DFT results

compound, space group, case, method, magnetization M [μB/atom]
MnS, "P63/mmc, #194", at 9 GPa, r²SCAN+rVV10, 0.00